HSE06 predicts that CaMn<sub>2</sub>O<sub>4</sub> marokite has a frequency of the highest optical mode at Γ calculated with the HSE06 hybrid functional, neglecting LO–TO splitting of 739 cm⁻¹, a HSE06 I<sub>IR</sub> of the most intense line of 1506 km/mol per formula unit, a ΣI_IR/V (all modes, HSE06) of 75.97 km/mol per Å³ and a strongest IR line intensity normalized to the sum of all IR intensities, calculated with HSE06 of 26 %.
HSE06 predicts that rhombohedral Y<sub>3</sub>RuO<sub>6</sub> in R-3, rhombohedral has a frequency of the highest optical mode at Γ calculated with the HSE06 hybrid functional, neglecting LO–TO splitting of 677 cm⁻¹, a HSE06 I<sub>IR</sub> of the most intense line of 2910 km/mol per formula unit, a ΣI_IR/V (all modes, HSE06) of 67.41 km/mol per Å³, a strongest IR line intensity normalized to the sum of all IR intensities, calculated with HSE06 of 33 % and a HSE06 frequency of the most intense IR mode of 399 cm⁻¹.
HSE06 gives tetragonal Mg<sub>3</sub>MnTe<sub>4</sub> in P-4m2, tetragonal a frequency of the highest optical mode at Γ calculated with the HSE06 hybrid functional, neglecting LO–TO splitting of 287 cm⁻¹, a HSE06 I<sub>IR</sub> of the most intense line of 1077 km/mol per formula unit, a ΣI_IR/V (all modes, HSE06) of 7.09 km/mol per Å³, a strongest IR line intensity normalized to the sum of all IR intensities, calculated with HSE06 of 57 % and a HSE06 frequency of the most intense IR mode of 236 cm⁻¹.
HSE06 predicts that trigonal MnAs<sub>2</sub>O<sub>6</sub> in P-31m, trigonal has a frequency of the highest optical mode at Γ calculated with the HSE06 hybrid functional, neglecting LO–TO splitting of 761 cm⁻¹, a HSE06 I<sub>IR</sub> of the most intense line of 2774 km/mol per formula unit, a ΣI_IR/V (all modes, HSE06) of 65.93 km/mol per Å³, a strongest IR line intensity normalized to the sum of all IR intensities, calculated with HSE06 of 45 % and a HSE06 frequency of the most intense IR mode of 555 cm⁻¹.
HSE06 gives hexagonal La<sub>4</sub>MnOS<sub>6</sub> in P6<sub>3</sub>mc, hexagonal a frequency of the highest optical mode at Γ calculated with the HSE06 hybrid functional, neglecting LO–TO splitting of 381 cm⁻¹, a HSE06 I<sub>IR</sub> of the most intense line of 2450 km/mol per formula unit, a ΣI_IR/V (all modes, HSE06) of 29.10 km/mol per Å³, a strongest IR line intensity normalized to the sum of all IR intensities, calculated with HSE06 of 32 % and a HSE06 frequency of the most intense IR mode of 185 cm⁻¹.
HSE06+D3 predicts that orthorhombic Ag<sub>2</sub>SnTeSe<sub>2</sub> in Cmc2<sub>1</sub>, orthorhombic has a frequency of the highest optical mode at Γ calculated with the HSE06 hybrid functional, neglecting LO–TO splitting of 263 cm⁻¹, a strongest IR line intensity normalized to the sum of all IR intensities, calculated with HSE06 of 28 %, a HSE06 I<sub>IR</sub> of the most intense line of 168 km/mol per formula unit and a ΣI_IR/V (all modes, HSE06) of 3.59 km/mol per Å³.
HSE06 predicts that monoclinic BiScO<sub>4</sub> in P2/c, monoclinic has a frequency of the highest optical mode at Γ calculated with the HSE06 hybrid functional, neglecting LO–TO splitting of 700 cm⁻¹, a HSE06 I<sub>IR</sub> of the most intense line of 984 km/mol per formula unit, a ΣI_IR/V (all modes, HSE06) of 80.19 km/mol per Å³ and a strongest IR line intensity normalized to the sum of all IR intensities, calculated with HSE06 of 16 %.
HSE06+D3 gives orthorhombic LaSBr in Pbca, orthorhombic a frequency of the highest optical mode at Γ calculated with the HSE06 hybrid functional, neglecting LO–TO splitting of 324 cm⁻¹, a Raman scattering efficiency of the strongest peak above 50 cm⁻¹ (HSE06) of 265.9 10⁻⁹ per cm and steradian, an area of the dominant Raman line normalised to that of the whole spectrum, from the HSE06 hybrid functional of 32 %, a total Raman scattering efficiency above 50 cm⁻¹ (HSE06, LO modes excluded) of 822.7 10⁻⁹ per cm and steradian and a HSE06 Raman shift of the most intense line of 200 cm⁻¹.
HSE06 predicts that orthorhombic Zn<sub>2</sub>GaO<sub>2</sub>N in Cmc2<sub>1</sub>, orthorhombic has a frequency of the highest optical mode at Γ calculated with the HSE06 hybrid functional, neglecting LO–TO splitting of 729 cm⁻¹, a dS/dΩ of the strongest Raman line within 150–450 cm⁻¹ (HSE06) of 63.9 10⁻⁹ per cm and steradian, a HSE06 differential Raman cross section per unit volume summed over all non-LO lines between 150 and 450 cm⁻¹ of 79.7 10⁻⁹ per cm and steradian, an integrated intensity of the strongest Raman peak between 150 and 450 cm⁻¹ relative to the whole spectrum (HSE06) of 48 % and a HSE06 phonon frequency ω of the strongest Raman-active mode with 150 < ω < 450 cm⁻¹ of 267 cm⁻¹.
HSE06 predicts that Cu2ZnSiS4 in Pmn21 has a frequency of the highest optical mode at Γ calculated with the HSE06 hybrid functional, neglecting LO–TO splitting of 532 cm⁻¹, a dS/dΩ of the strongest Raman line within 150–450 cm⁻¹ (HSE06) of 550.6 10⁻⁹ per cm and steradian, a HSE06 differential Raman cross section per unit volume summed over all non-LO lines between 150 and 450 cm⁻¹ of 1637.4 10⁻⁹ per cm and steradian, an integrated intensity of the strongest Raman peak between 150 and 450 cm⁻¹ relative to the whole spectrum (HSE06) of 32 % and a HSE06 phonon frequency ω of the strongest Raman-active mode with 150 < ω < 450 cm⁻¹ of 392 cm⁻¹.
HSE06 gives tetragonal Hf<sub>2</sub>ZrGeO<sub>8</sub> in I-42m, tetragonal a frequency of the highest optical mode at Γ calculated with the HSE06 hybrid functional, neglecting LO–TO splitting of 779 cm⁻¹, a HSE06 I<sub>IR</sub> of the most intense line of 3615 km/mol per formula unit, a ΣI_IR/V (all modes, HSE06) of 89.63 km/mol per Å³, a strongest IR line intensity normalized to the sum of all IR intensities, calculated with HSE06 of 31 % and a HSE06 frequency of the most intense IR mode of 569 cm⁻¹.
HSE06+D3 predicts that γ-GaSe in R3m has a frequency of the highest optical mode at Γ calculated with the HSE06 hybrid functional, neglecting LO–TO splitting of 318 cm⁻¹, a Raman scattering efficiency of the strongest peak above 50 cm⁻¹ (HSE06) of 4303.3 10⁻⁹ per cm and steradian, an area of the dominant Raman line normalised to that of the whole spectrum, from the HSE06 hybrid functional of 73 %, a total Raman scattering efficiency above 50 cm⁻¹ (HSE06, LO modes excluded) of 5899.3 10⁻⁹ per cm and steradian and a HSE06 Raman shift of the most intense line of 141 cm⁻¹. In experiments on GaSe (R3m), the highest zone-centre phonon is 307.4 cm⁻¹ (γ, single crystal, 298 K, A1 mode, Raman scattering).